First-principles data

At the RPBE//rev-vdW-DF2 level, CH2F2 adsorbed on Rh(111) (remark: the same calculation in rev-vdW-DF2 missed its lab check) shows an adsorption energy, with more negative values meaning stronger binding of 0.13 eV and an energy of formation from HF(g), CH4(g) and H2(g) of 2.04 eV. According to LAK on r2SCAN geometries, an O atom (bonded to 4 In at 2.16 to 2.32 Å) (the higher in coupling of 2 such) in a-In-Zn-O (cation ratio In:Zn = 5:1) (defect-free, quenched sample 2) (remark: such values missed their lab check; a learned potential made the glass) has a ¹⁷O quadrupole coupling C_Q (eQV_zz/h) of -1.47 MHz. According to LAK on r2SCAN geometries, an O atom (bonded to 1 In and 2 Ga; to 2 Ga without the defect; 3.91 Å from the defect) at an O vacancy (charge +2; the missing O was bonded to 4 In; nearest metals In at 2.4 Å, In at 2.6 Å, In at 2.6 Å, In at 2.7 Å and Ga at 3.8 Å) in a-In–Ga–Zn–O with cation ratio In:Ga:Zn = 3:2:1 (remark: such values missed their lab check; a learned potential made the glass) has a ¹⁷O quadrupole coupling C_Q (eQV_zz/h) of 3.71 MHz. According to r2SCAN+rVV10//rev-vdW-DF2, dissociation of adsorbed SiH2Cl into SiH2* and Cl* on Si-terminated CoSi2(111) (remark: the same calculation in rev-vdW-DF2 missed its lab check) has an energy barrier for the surface reaction from the adsorbed initial state of 0.18 eV. According to ωB97M-V//r2SCAN+rVV10, the reaction N-[C2H6ClSi]* + Hf(NMe2)4 → N-Hf(NMe2)3* + [C2H6ClSi]NMe2 (Hf(NMe2)4 = tetrakis(dimethylamido)hafnium) at a full inhibitor layer of dichlorodimethylsilane (bound by SiMe2Cl2 + H* → SiC2H6Cl* + HCl; 2.6 per nm²), less one molecule per cell, on a-Si3N4 surface bearing 4.3 NH2 groups and 4.3 NH groups per nm² (1.16 nm² cell) (remark: not checked against measurements; a higher saddle may lie on the way; an unconfirmed saddle; its edge-sharing tetrahedra may be unusually reactive; one patch of a glass that a learned potential made; the slab has a lower form) has a saddle-point energy relative to the isolated reactants of 1.82 eV and an activation barrier from the adsorbed state of 2.84 eV. According to hybrid DFT (HSE06), Pt(Ga) in InGaZnO4 (space group P2/m, #10) (Ga and Zn ordered in rows, charge 0, spin 1/2, about Cs symmetry, nucleus: O with 1 Ga at 1.83 Å, 1 Zn at 2.01 Å and 1 Pt at 2.02 Å, 2.02 Å from the atom with the most spin, mean of 2 alike) has a ¹⁷O HFC principal value A_ii (lowest in magnitude) of 2.67 MHz, a ¹⁷O principal hyperfine coupling constant (middle by magnitude) of 4.39 MHz, a ¹⁷O HFC principal value A_ii (greatest in magnitude) of -20.3 MHz and a core correction A_1c to the ¹⁷O Fermi-contact hyperfine coupling of 5.43 MHz. At the hybrid DFT (HSE06) level, interstitial H in rutile MgF2 (space group P42/mnm) shows a max. stable charge state q of 1 e and a minimum stable charge state of -1 e. According to DFT (r2SCAN), Hf0.5Zr0.5O2 (polar orthorhombic, No. 29) doped with Sc and Ta on 12.5% and 12.5% of the cation sites respectively (stress-free, one quasi-random Hf12Zr12Sc4Ta4O64 cell, uniform polarization reversal with oxygen crossing the cation planes, through Pbcm) (remark: the same calculation in r2SCAN+rVV10 missed its lab check; real films switch at far lower fields) has an intrinsic coercive field from max. dE/dP along the path, forward switching of 17.8 MV/cm and a homogeneous-switching coercive field from the path's steepest slope, backward of 17.0 MV/cm. According to transition-state theory on r2SCAN+rVV10, dicarbonyl(methylcyclopentadienyl)(nitrosyl)molybdenum adsorbed on bare Cu(111) (0.88 nm² cell) has a molecular desorption activation energy from the local Arrhenius slope at 250 °C of 1.22 eV, a lg(A/s⁻¹) for desorption of the undissociated molecule, T = 250 °C of 18.3, a log10 of the molecular desorption rate constant in s⁻¹ at 150 °C of 3.7, a log10 of the molecular desorption rate constant in s⁻¹ at 250 °C of 6.5, a log10 of the molecular desorption rate constant in s⁻¹ at 350 °C of 8.4 and a log10 of the molecular desorption rate constant in s⁻¹ at 450 °C of 9.7. At the HSE06 on r2SCAN geometries level, an In atom (bonded to 5 O at 2.11 to 2.31 Å) in a-In–Ga–Zn–O with cation ratio In:Ga:Zn = 3:1:2 (defect-free, quenched sample 5) (remark: such values missed their lab check, which had only other elements; a learned potential made the glass) shows a nuclear quadrupole interaction constant C_Q(¹¹⁵In) of -164 MHz. According to ωB97M-V without VV10//ωB97X-D3(BJ), gaseous ZrCpF2 (name: (cyclopentadienyl)difluorozirconium) has a dipole moment μ of 2.66 D. According to PW6B95-D3(BJ)//ωB97X-D3(BJ), the product complex of the gas-phase reaction WCl5 + Si(OCH3)(OSiH3)3 → W(OSi(OSiH3)3)Cl4 + CH3Cl (doublet; second reactant: a molecular model of a methoxy group; surface modeled: silica) (remark: not checked against measurements; strong spin-orbit coupling is left out) has a 298 K enthalpy referenced to the isolated reactants of -115.1 kJ/mol. At the DLPNO-CCSD(T)/CBS//B3LYP-D4 plus ωB97M-V/SMD solvation level, the aqueous cleavage of the Zr-N bond of Zr(OH)3-NH2 (a cluster model of the oxidised surface of a nitride of Zr) by F⁻ (3 further explicit waters, etchant at 1 mol/L, a path on which the metal first binds the new group) (remark: this method missed its lab check; the change with temperature is unreliable; the metal has fewer neighbors than in many solids, so may react far more easily than its film; the metal may hold too few waters; ωB97M-V's barriers on metals are below measured ones) shows a log10 of the Eyring rate constant per bond (s⁻¹) at 80 °C and 1 M etchant of 6.4. At the DFT-PBEsol level, tetragonal (P42/nmc) Hf0.5Zr0.5O2 with In on 18.8% of the cation sites and compensating vacancies on 4.69% of the O sites (stress-free, one quasi-random Hf13Zr13In6O61 cell) (remark: not checked against measurements; the tetragonal cell is distorted, and is tetragonal only on average; nearer to cubic than to tetragonal) shows a shortest axis of the pseudocubic unit cell of 5.100 Å, a b_pc (a_pc ≤ b_pc ≤ c_pc) of 5.100 Å and a largest pseudocubic lattice parameter of 5.119 Å. According to r2SCAN on HSE06 geometries, the B(Si)–H(i) center in sinoite (Si2N2O) (charge -1, spin 1/2, about C1 symmetry, nucleus: O with 2 Si at 1.62 Å, 2.49 Å from the atom with the most spin) (remark: this charge is never the stable one) has a C_Q(¹⁷O) of -5.17 MHz and an atomic spin population (Voronoi partitioning) of 0.019 electrons. According to DFT-PBEsol, the band of the antisymmetric stretch of H bonded to two Ga (mixed with the symmetric stretch of H bonded to two Ga; one mode per cell) at the reacting site after the step H2(g) → H* + H* (at an adatom and the nearest rest atom (bare Ga and bare Ga)) on clean GaN(0001)-2×2 with Ga adatoms (1.0 nm² cell) (remark: not checked against measurements; the product may have lower forms) has a per-cell infrared absorption intensity for light polarized normal to the surface of 10 km/mol. At the DFT-PBEsol level, diffusion of the Ge(Ga)-Vac(Ga) complex in GaP (path: the lowest for long-range travel, charge -2) (remark: not checked against measurements) shows a migration barrier E_m of 2.04 eV, a pressure derivative of the migration barrier, dE_m/dP of 0.7 Å3, a biaxial strain sensitivity of the activation energy for migration, (001) plane, tension positive, signed minimum over orientations of -51 meV/%, a strain derivative of the migration barrier for biaxial strain in the (001) plane (tensile positive), maximum over orientations of 90 meV/%, a minimum strain derivative of the migration barrier over orientations, uniaxial stress along [110] (tensile strain positive) of -34 meV/% and a largest (most positive) strain coefficient of the migration energy among orientations, under uniaxial tension along [110] of 59 meV/%. According to hybrid DFT (HSE06), Cl(Se) in GeAsSe (space group Pnna, #52) (remark: a charge may not be stable; this method missed its lab check) has a transition level ε(+1/0) measured from the VBM of 1.56 eV, a donor ionization energy (+1/0) of 0.75 eV, an acceptor ionization energy (0/−1) of 1.57 eV and a transition level ε(0/−1) measured down from the CBM of 0.74 eV. At the transition-state theory on rev-vdW-DF2//r2SCAN+rVV10 level, the reaction O-H* + O-TiCl3* → (O)2TiCl2* + HCl (later ligand exchange; following O-H* + TiCl4 → O-TiCl3* + HCl; the grafted Ti is bonded to one O and two OH of the surface) on hydroxylated α-Al2O3(0001), with 15.3 bridging OH per nm² (1.37 nm² cell) (remark: r2SCAN+rVV10 missed its lab check on barriers; the products lie above the transition state) shows a lg(k/s⁻¹) at 100 °C of 1.2, a lg(k/s⁻¹) at 200 °C of 3.6, a lg(k/s⁻¹) at 300 °C of 5.3 and a lg(k/s⁻¹) at 400 °C of 6.4. At the RPBE on r2SCAN geometries level, interstitial C at the intrinsic stacking fault on (111) in Ir (space group Fm-3m, #225) (remark: not checked against measurements) shows an E_seg at the most favorable fault site, negative for attraction to the fault of 0.143 eV and a ΔE_seg (most favorable site near the fault, negative = segregation favored) of 0.014 eV. According to r2SCAN+rVV10, vacancy-compensated Mg-doped Pca2₁ ZrO2, Mg on 3.12% of cation sites and vacancies on 1.56% of O sites (clamped to the polar phase's (001) plane at +3% biaxial strain, in its own lowest orientation, one quasi-random Zr31MgO63 cell) has an effective coordination number (ECN) of Mg of 5.0, an average bond length of Mg of 2.089 Å, an effective coordination number (ECN) of Zr of 6.4, an average bond length of Zr of 2.150 Å, an effective coordination number (ECN) of O of 3.3 and an average bond length of O of 2.149 Å. At the ωB97M-V//PBE0-D3(BJ) level, the gas-phase reaction SiCl4(py) → SiCl4 + pyridine (py: pyridine) (remark: not checked against measurements; a ligand is only loosely held) shows a ΔH_diss(298 K) of the bond of 13.1 kJ/mol, a Δ_rG (298 K, 1 bar) of -22 kJ/mol, a Δ_rG (500 K, 1 bar) of -51 kJ/mol and a Δ_rG (700 K, 1 bar) of -80 kJ/mol. At the harmonic transition-state theory on RPBE//rev-vdW-DF2 level, the reaction Ti(C6H6)2* → Ti(cyclo[CCHCHCHCHCH])(C6H6)* + H* on Si-terminated C49-TiSi2(021) (axes a < c < b) shows a log10 k_b (s⁻¹ per site, unit coverages) at 300 °C of -3.5 and a log10 of the reactive sticking probability at 300 °C of -15.8. According to PBE0-D3(BJ)/SMD//B3LYP-D4, OH⁻-induced splitting of WO2(OH)-OWO2OH (WO3 model cluster) at its W–O bond under aqueous conditions (2 further explicit waters, etchant at 1 mol/L, hydrolysis) (remark: this method missed its lab check; the change with temperature is unreliable; the metal has fewer neighbors than in many solids, so may react far more easily than its film; the metal may hold too few waters; ωB97M-V's barriers on metals are below measured ones; forms with a further bridge, which can be much lower, were left out) has a log10 of the Eyring rate constant per bond (s⁻¹) at 80 °C and 1 M etchant of 9.5. According to harmonic transition-state theory on r2SCAN+rVV10//rev-vdW-DF2, the dissociation of Ru(acac)(CO)* into Ru(CO)* and acac* on the Ru(10-11) surface (acac: acetylacetonate) (remark: the same calculation in rev-vdW-DF2 missed its lab check on barriers; the barrier may be too low, as DFT didn't follow the whole path) has a log10 of the rate constant of the forward reaction in s⁻¹ at 200 °C of 3.2, a log10 of the rate constant of the forward reaction in s⁻¹ at 300 °C of 5.0, a log10 of the rate constant of the forward reaction in s⁻¹ at 400 °C of 6.2 and a log10 k_b (s⁻¹ per site, unit coverages) at 300 °C of 4.0. According to HSE06-D3(BJ)//r2SCAN+rVV10, the etch step (*Si)(*SiH)SiH2 + H(g) → (*Si)SiH3 + *SiH• (H• breaking the Si-Si chain bond; once the site has reacted with 1 H2) on Si(110), with one H on each top Si atom (1.25 nm² cell) (remark: not checked against measurements; other bonds change too) has a ΔE_rxn from isolated reactants to product of -0.01 eV. According to PBE0-D3(BJ)//ωB97X-D3(BJ), the gas-phase dissociation AuMe(PMe3) → Au(PMe3) + CH3 (remark: not checked against measurements) has a ΔE_diss(0 K) of 3.19 eV. According to r2SCAN+rVV10, Mo(110) with adsorbed CF2 and no other surface species or termination layer (coverage 0.89 per nm², intact) (remark: at best metastable, as a reacted form is lower in r2SCAN+rVV10) has a shortest bond from adsorbate C to surface Mo of 2.06 Å, a shortest bond from adsorbate F to surface Mo of 2.39 Å and a largest-magnitude change in C-F bond length on adsorption (signed) of 0.104 Å. According to HISS + transition-state theory with r2SCAN prefactors, interstitial hydrogen in amorphous gallium zinc oxide (Ga:Zn = 1:5) (150-atom sample no. 5) (remark: a learned potential made the glass; the activation energy is too high, to judge by measurements) has a log10 of the effective defect diffusivity in cm²/s at 100 °C, Fermi level at the conduction band minimum, including trapping at charge -1 of -18.8, a log10 of the effective defect diffusivity in cm²/s at 200 °C, Fermi level at the conduction band minimum, including trapping at charge -1 of -14.8, a log10 of the effective defect diffusivity in cm²/s at 300 °C, Fermi level at the conduction band minimum, including trapping at charge -1 of -12.3 and a log10 of the effective defect diffusivity in cm²/s at 400 °C, Fermi level at the conduction band minimum, including trapping at charge -1 of -10.5. At the r2SCAN+rVV10 level, AlEt3 adsorbed on 4H-SiC(0001), with one OH on each top Si atom (coverage 1.02 per nm², intact) (remark: an idealized termination) shows a surface deformation energy of 0.32 eV, an adsorbate distortion energy of 0.57 eV, an adsorbate-surface interaction energy relative to the deformed fragments of -1.81 eV and a nonlocal dispersion contribution to the adsorption energy of -0.56 eV. At the DD-RSH-CAM level, substitutional erbium on the tin site in tetragonal rutile tin dioxide (remark: a lower state may be missing; the carriers may be the host's own; a charge may not be stable; a further charge may be stable; this method missed its lab check) shows a max. stable charge state q of 1 e. At the CCSD(T)//ωB97X-D3(BJ) level, the gas-phase dissociative electron attachment e⁻ + SiF2(OiPr) → SiF(OiPr)⁻ + F (remark: not checked against measurements) shows a thermodynamic threshold energy at 0 K of 4.51 eV.